Ba6ZrSe6S2 (I4/mmm) was studied in PET-OMAD-S+D3(BJ) (machine-learned potential), where its enthalpy of formation equals -1.92 eV per atom.

Within HSE06, CuCdScS3 (Cm) is found to have a minimum optical phonon frequency ω_min at the Γ point (imaginary modes negative) of 59.22 cm^-1.